Simulation summary

Ni2Ge (space group Pnma), -0.75% biaxial strain in the (010) plane; DFT-PBE; lattice constant a 5.120 Å; lattice constant b 3.869 Å; lattice constant c 7.219 Å; density 8.825 g/cm³; mean distance to the nearest neighbour 2.394 Å; shortest distance from Ni to its first shell of neighbours 2.375 Å
hexagonal Ni5Ba5Sb (space group P-6m2, No. 187); DFT-PBE; largest spin moment on one atom 0.000 μB
tetragonal AgNaB2Te4 (space group I422, No. 97); PBE+D3(BJ) (remark: doubtful: it includes the strain energy of another functional's geometry); formation energy 0.08 eV per atom
rhombohedral PbSiGe2 (space group R3m, No. 160); PET-MAD-S 1.6 (machine-learned potential); bulk modulus 55 GPa
tetragonal AlSc2LuN4 (space group I-4m2, No. 119); PET-MAD-S 1.6 (machine-learned potential); formation energy -1.87 eV per atom
β-Ge3N4 (space group P63/m), +1.5% uniaxial strain along [1-100]; DFT-PBEsol (remark: doubtful); hole mass (harmonic mean over directions) 4.913 m_e
CdMgSSe (space group P3m1), -0.75% biaxial strain in the (0001) plane; revTPSS; energy relative to the unstrained cell 0.779 meV/atom; mean in-plane stress, positive in tension -0.590 GPa
tetragonal ScLi5N2Te (space group P4/mmm, No. 123); DFT (LDA); volume 14.7 Å³ per atom
tetragonal Bi2Th (space group P4/nmm, No. 129), pressure: 4 GPa; DFT-PBEsol; lowest optical phonon at the zone centre (negative if imaginary) 42.82 cm⁻¹
trigonal ZnCdMgSe3 (space group P3m1, No. 156); DFT-PBEsol; elastic constant C13 36.52 GPa; elastic constant C33 90.80 GPa; elastic constant C44 15.09 GPa; Poisson's ratio (Hill average) 0.350; longitudinal speed of sound in a polycrystal 4.035 km/s; transverse speed of sound in a polycrystal 1.940 km/s
Fe2SSe (space group P21/m); PET-OMat-S (machine-learned potential); volume 13.7 Å³ per atom
Ag9InSnBi (space group Amm2); DFT-PBE; density of states within about 0.4 eV of the Fermi level 0.278 states/eV per atom
monoclinic Ni3Pd2Co3 (space group Pm, No. 6), ε_biax = +1% in the (001) plane; DFT-PBE; longest distance from Ni to its first shell of neighbours 2.720 Å; strain normal to the (001) plane -0.753 %
orthorhombic Pt2V (space group Immm, No. 71), lattice parameters set to VNi2 values; DFT-PBEsol; mean distance to the nearest neighbour 2.455 Å; mean distance from the Pt site to its 12 nearest neighbours 2.498 Å
hexagonal Zr3As (space group P63/mmc, No. 194); DFT (LDA) (remark: doubtful: it includes the strain energy of another functional's geometry); formation energy -0.47 eV per atom
rhombohedral Zr3HfCN3 (space group R3m, No. 160), +1.5% [1-100] uniaxial strain; DFT-r2SCAN; volume 12.3 Å³ per atom
trigonal Sn3C2Ge (space group P3m1, No. 156); DFT (LDA); formation energy 0.81 eV per atom
ZrSnS2Se2 (space group Cm), +1.2% biaxial strain in the (100) plane; r2SCAN+D3(BJ); lattice constant a 13.55 Å; lattice constant b 3.773 Å; lattice constant c 6.612 Å; density 4.769 g/cm³; mean distance to the nearest neighbour 2.610 Å; shortest distance from Se to its first shell of neighbours 2.680 Å
Rb2PdF6 (space group Fm-3m), -2% biaxial strain in the (001) plane; HSE06@PBE; computed band gap 4.41 eV
PtSe2, ultrathin sheet, in-plane uniaxial ε = -0.5%, ⊥ shortest lattice translation; LAK; ionization potential 5.98 eV
hexagonal BiCd2 (space group P6/mmm, No. 191), lattice parameters set to In2Bi values; DFT (LDA); mean Fermi velocity 8.262 10⁵ m/s
tetragonal AlSc2InN4 (space group P-4m2, No. 115); DFT-PBEsol; volume 13.5 Å³ per atom
tetragonal Ni6FeMn (space group P4/mmm, No. 123); DFT-PBE; volume 11.3 Å³ per atom
monoclinic NbTaAl2O8 (space group Cm, No. 8), ε_biax = +1.2% in the (001) plane; DFT-PBEsol; volume 12.0 Å³ per atom